DFT results

With harmonic transition-state theory on r2SCAN+rVV10//rev-vdW-DF2, we obtain for the elementary step SiHBr* + * → SiH* + Br* on TaSi2(10-12) with Si termination (remark: the same calculation in rev-vdW-DF2 missed its lab check on barriers; the surface itself rearranges) a log10 k_fwd (s⁻¹) at 200 °C of 6.3, a log10 k_fwd (s⁻¹) at 300 °C of 7.5 and a log10 k_fwd (s⁻¹) at 400 °C of 8.3.

Calculations on scission of surface-bound CH3CH into surface-bound CH3 and CH on Ir(211) with harmonic transition-state theory on RPBE//rev-vdW-DF2 yield a log10 k_fwd (s⁻¹) at 200 °C of 1.8, a log10 k_fwd (s⁻¹) at 300 °C of 3.7, a log10 k_fwd (s⁻¹) at 400 °C of 5.1 and a log10 of the reverse reaction rate per site in s⁻¹ at unit coverages and 300 °C of 1.9.

With harmonic transition-state theory on rev-vdW-DF2, we obtain for the reaction RhCl(CO)* → RhCl* + CO* on Rh(111) precovered with 6.0 N per nm² (1.01 nm² cell) (remark: this method missed its lab check on clean surfaces' barriers; the layer has a lower arrangement that the search missed; the barrier may be too high, as the path starts above the reactants' lowest state; the layer rearranges into a higher form than its reference, and a lower one may exist) a log10 k_fwd (s⁻¹) at 200 °C of 4.8, a log10 k_fwd (s⁻¹) at 300 °C of 6.1, a log10 k_fwd (s⁻¹) at 400 °C of 7.0 and a log10 of the reverse reaction rate per site in s⁻¹ at unit coverages and 300 °C of 5.4.

Calculations on the loss of one H atom from adsorbed SiH2I2 to the Cu(111) surface, leaving SiHI2* and H* with harmonic transition-state theory on RPBE//rev-vdW-DF2 (remark: an adsorbate has partly split; the barrier may be far too high, as the path may not begin at the reactant's lowest pose; it probably has a faster way to split; only an estimate, as no saddle converged; a reactant or product has no intact minimum) yield a log10 k_fwd (s⁻¹) at 200 °C of 6.5, a log10 k_fwd (s⁻¹) at 300 °C of 7.7 and a log10 k_fwd (s⁻¹) at 400 °C of 8.5.

With harmonic transition-state theory on optB88-vdW//rev-vdW-DF2, we obtain for scission of surface-bound CH3CO into surface-bound CH3 and CO on Ru(0001) (remark: the same calculation in rev-vdW-DF2 missed its lab check on barriers) a log10 k_fwd (s⁻¹) at 200 °C of 2.7, a log10 k_fwd (s⁻¹) at 300 °C of 4.4, a log10 k_fwd (s⁻¹) at 400 °C of 5.6 and a log10 of the reverse reaction rate per site in s⁻¹ at unit coverages and 300 °C of -1.8.

With harmonic transition-state theory on RPBE//rev-vdW-DF2, we obtain for *MoO2F → *MoO2 + *F on Mo(110) predosed with oxygen to 10.7 atoms nm⁻² (A = 1.12 nm²) (remark: the layer rearranges into a higher form than its reference, and a lower one may exist; the layer has a lower arrangement that the search missed; the barrier may be too high, as the path starts above the reactants' lowest state; the surface itself rearranges) a log10 k_fwd (s⁻¹) at 200 °C of -15.1, a log10 k_fwd (s⁻¹) at 300 °C of -10.3, a log10 k_fwd (s⁻¹) at 400 °C of -7.0 and a log10 of the reverse reaction rate per site in s⁻¹ at unit coverages and 300 °C of -1.7.

With harmonic transition-state theory on r2SCAN+rVV10//rev-vdW-DF2, we obtain for the loss of one H atom from adsorbed CH3NH2 to the Co(0001) surface, leaving CH2NH2* and H* (remark: the same calculation in rev-vdW-DF2 missed its lab check on barriers) a log10 k_fwd (s⁻¹) at 200 °C of 3.1, a log10 k_fwd (s⁻¹) at 300 °C of 4.8, a log10 k_fwd (s⁻¹) at 400 °C of 5.9, a log10 of the reverse reaction rate per site in s⁻¹ at unit coverages and 300 °C of 4.4 and a log₁₀ of the surface reaction probability per collision from the gas phase at 300 °C of -2.2.

Calculations on the formation of CH3C(CH3)CH3* and H* from CH3CH(CH3)CH3* on the Mo/N-terminated β-Mo2N(001) slab with harmonic transition-state theory on optB88-vdW//rev-vdW-DF2 (remark: the same calculation in rev-vdW-DF2 missed its lab check on barriers) yield a log10 k_fwd (s⁻¹) at 200 °C of 3.6, a log10 k_fwd (s⁻¹) at 300 °C of 5.1, a log10 k_fwd (s⁻¹) at 400 °C of 6.1, a log10 of the reverse reaction rate per site in s⁻¹ at unit coverages and 300 °C of 5.0 and a log₁₀ of the surface reaction probability per collision from the gas phase at 300 °C of -5.1.

With harmonic transition-state theory on optB88-vdW//rev-vdW-DF2, we obtain for the bond-breaking step that turns adsorbed AlHI into adsorbed AlH plus iodine adatom on Al/Ni-terminated NiAl(110) (remark: the same calculation in rev-vdW-DF2 missed its lab check on barriers) a log10 k_fwd (s⁻¹) at 200 °C of 10.7, a log10 k_fwd (s⁻¹) at 300 °C of 11.0, a log10 k_fwd (s⁻¹) at 400 °C of 11.2 and a log10 of the reverse reaction rate per site in s⁻¹ at unit coverages and 300 °C of 11.1.

With harmonic transition-state theory on optB88-vdW//rev-vdW-DF2, we obtain for the elementary step AlHF* → AlF* + H* on the Al-terminated (110) surface of γ-TiAl (remark: the same calculation in rev-vdW-DF2 missed its lab check on barriers; no saddle was found on the path) a log10 k_fwd (s⁻¹) at 200 °C of 11.3, a log10 k_fwd (s⁻¹) at 300 °C of 11.7, a log10 k_fwd (s⁻¹) at 400 °C of 12.1 and a log10 of the reverse reaction rate per site in s⁻¹ at unit coverages and 300 °C of 8.5.

With harmonic transition-state theory on rev-vdW-DF2, we obtain for splitting of CH2CH* into CH2* + CH* on the mixed aluminum/iridium-terminated IrAl(110) surface (remark: this method missed its lab check on barriers) a log10 k_fwd (s⁻¹) at 200 °C of -1.3, a log10 k_fwd (s⁻¹) at 300 °C of 1.2, a log10 k_fwd (s⁻¹) at 400 °C of 3.0 and a log10 of the reverse reaction rate per site in s⁻¹ at unit coverages and 300 °C of 6.6.

Calculations on the reaction CH3C(CH2)CH2* → tmm* + H* on Si-terminated tetragonal MoSi2(112) (tmm: trimethylenemethane) with harmonic transition-state theory on optB88-vdW//rev-vdW-DF2 (remark: the same calculation in rev-vdW-DF2 missed its lab check on barriers) yield a log10 k_fwd (s⁻¹) at 200 °C of 5.2, a log10 k_fwd (s⁻¹) at 300 °C of 6.6, a log10 k_fwd (s⁻¹) at 400 °C of 7.5 and a log10 of the reverse reaction rate per site in s⁻¹ at unit coverages and 300 °C of 3.2.

With harmonic transition-state theory on RPBE//rev-vdW-DF2, we obtain for the reaction Al(CH3)2Cl* → Al(CH3)Cl* + CH3* on Al/Co-terminated CoAl(110) precovered with 1.9 (EtCp) per nm² (1.6 nm² cell) (remark: the program warned about an electronic state; it may split as it lands; may be too fast, as any rise to the separated fragments isn't counted) a log10 k_fwd (s⁻¹) at 200 °C of 5.4, a log10 k_fwd (s⁻¹) at 300 °C of 6.5 and a log10 k_fwd (s⁻¹) at 400 °C of 7.2.

Calculations on SiH3CH3_ads → SiH2CH3_ads + H_ads on silicon-terminated tetragonal WSi2(112) with harmonic transition-state theory on RPBE//rev-vdW-DF2 (remark: the reactant is unbound in this method, so this means little) yield a log10 k_fwd (s⁻¹) at 200 °C of 7.3, a log10 k_fwd (s⁻¹) at 300 °C of 8.0 and a log10 k_fwd (s⁻¹) at 400 °C of 8.5.

Calculations on the reaction CH3NCH2* → CH3NCH* + H* on Al/Sc-terminated Al3Sc(111) with harmonic transition-state theory on RPBE//rev-vdW-DF2 yield a log10 k_fwd (s⁻¹) at 200 °C of 7.3, a log10 k_fwd (s⁻¹) at 300 °C of 8.3, a log10 k_fwd (s⁻¹) at 400 °C of 9.0, a log10 of the reverse reaction rate per site in s⁻¹ at unit coverages and 300 °C of 8.5 and a log₁₀ of the surface reaction probability per collision from the gas phase at 300 °C of -0.6.

Calculations on the reaction SiClF3* → SiClF2* + F* on Si-terminated C54-TiSi2(111) with harmonic transition-state theory on RPBE//rev-vdW-DF2 (remark: DFT didn't follow the whole path; the reactant is unbound in this method, so this means little) yield a log10 k_fwd (s⁻¹) at 200 °C of 0.5, a log10 k_fwd (s⁻¹) at 300 °C of 2.4 and a log10 k_fwd (s⁻¹) at 400 °C of 3.8.

Calculations on the elementary step SiClI* → SiCl* + I* on the Si-terminated (011) surface of MnP-type RhSi (axes b < a < c) with harmonic transition-state theory on r2SCAN+rVV10//rev-vdW-DF2 (remark: the same calculation in rev-vdW-DF2 missed its lab check on barriers) yield a log10 k_fwd (s⁻¹) at 200 °C of 9.0, a log10 k_fwd (s⁻¹) at 300 °C of 9.7, a log10 k_fwd (s⁻¹) at 400 °C of 10.1 and a log10 of the reverse reaction rate per site in s⁻¹ at unit coverages and 300 °C of 10.1.

Calculations on the dissociation of adsorbed SiFCH3 into adsorbed SiCH3 and adsorbed F on the Ru/Si-terminated (110) surface of CsCl-type RuSi with harmonic transition-state theory on RPBE//rev-vdW-DF2 (remark: no saddle, and the path may rise further) yield a log10 k_fwd (s⁻¹) at 200 °C of 5.9, a log10 k_fwd (s⁻¹) at 300 °C of 7.1, a log10 k_fwd (s⁻¹) at 400 °C of 7.9 and a log10 of the reverse reaction rate per site in s⁻¹ at unit coverages and 300 °C of 12.0.

Calculations on the reaction TiHF3* + H* → TiF3* + H2* on Al-terminated Al3Ti(110) with harmonic transition-state theory on optB88-vdW//rev-vdW-DF2 (remark: the same calculation in rev-vdW-DF2 missed its lab check on barriers; the saddle is only one stage's, and another may be higher; DFT didn't follow the whole path) yield a log10(k_f/s⁻¹) at 200 °C, per site at unit coverages of 4.5, a log10(k_f/s⁻¹) at 300 °C, per site at unit coverages of 6.1, a log10(k_f/s⁻¹) at 400 °C, per site at unit coverages of 7.2 and a log10 of the reverse reaction rate per site in s⁻¹ at unit coverages and 300 °C of 8.5.

Calculations on the reaction CH2C* → CHC* + H* on Si-terminated Mo5Si3(110) with harmonic transition-state theory on r2SCAN+rVV10//rev-vdW-DF2 (remark: the same calculation in rev-vdW-DF2 missed its lab check on barriers; the barrier may be too low, as DFT didn't follow the whole path) yield a log10 k_fwd (s⁻¹) at 200 °C of 2.0, a log10 k_fwd (s⁻¹) at 300 °C of 4.0, a log10 k_fwd (s⁻¹) at 400 °C of 5.4 and a log10 of the reverse reaction rate per site in s⁻¹ at unit coverages and 300 °C of 5.3.

Calculations on the Ru(OH)* ⟶ Ru* + OH* dissociation on the Al-terminated (100) facet of RuAl with harmonic transition-state theory on rev-vdW-DF2 (remark: this method missed its lab check on barriers) yield a log10 k_fwd (s⁻¹) at 200 °C of 9.3, a log10 k_fwd (s⁻¹) at 300 °C of 9.7, a log10 k_fwd (s⁻¹) at 400 °C of 10.0 and a log10 of the reverse reaction rate per site in s⁻¹ at unit coverages and 300 °C of 7.0.

With harmonic transition-state theory on RPBE//rev-vdW-DF2, we obtain for the AlH(CH3)2* + RhCl3* → AlH(CH3)2Cl* + RhCl2* step on the (110) surface of RhAl with mixed Al/Rh termination (remark: a bond is so stretched that an adsorbate may be little more than its pieces; the saddle is only one stage's, and another may be higher; DFT didn't follow the whole path) a log10(k_f/s⁻¹) at 200 °C, per site at unit coverages of 9.6, a log10(k_f/s⁻¹) at 300 °C, per site at unit coverages of 10.0, a log10(k_f/s⁻¹) at 400 °C, per site at unit coverages of 10.3 and a log10 of the reverse reaction rate per site in s⁻¹ at unit coverages and 300 °C of 3.1.

Calculations on CH3C* + O* → CH2C* + OH* on W(110) with harmonic transition-state theory on r2SCAN+rVV10//rev-vdW-DF2 (remark: the same calculation in rev-vdW-DF2 missed its lab check on barriers) yield a log10(k_f/s⁻¹) at 200 °C, per site at unit coverages of -5.5, a log10(k_f/s⁻¹) at 300 °C, per site at unit coverages of -2.4, a log10(k_f/s⁻¹) at 400 °C, per site at unit coverages of -0.2 and a log10 of the reverse reaction rate per site in s⁻¹ at unit coverages and 300 °C of 8.8.

With harmonic transition-state theory on optB88-vdW//rev-vdW-DF2, we obtain for the reaction CCHNC* → CHC* + CN* on Co/Si-terminated CoSi(100) (remark: the same calculation in rev-vdW-DF2 missed its lab check on barriers) a log10 k_fwd (s⁻¹) at 200 °C of 4.7, a log10 k_fwd (s⁻¹) at 300 °C of 6.3, a log10 k_fwd (s⁻¹) at 400 °C of 7.4 and a log10 of the reverse reaction rate per site in s⁻¹ at unit coverages and 300 °C of 7.4.